Calculated properties

| crystal | space group | system | functional | remark | result |
|---|---|---|---|---|---|
| H-loss channel forming Co(CO)$_3$⁻ in DEA to gaseous CoH(CO)$_3$ | - | - | PBE0-D3(BJ)//ωB97X-D3(BJ) | not checked against measurements; the double hybrid and the other functionals disagree | thermochemical threshold at 0 K 0.62 eV |
| GaP | F$\bar{4}$3m | slip by 1/2[1$\bar{1}$0] on the (111) plane, in the shuffle set | LDA on r2SCAN geometries | not checked against measurements | γ$_{us}$ (normal and lateral relaxation) 1313 mJ/m² |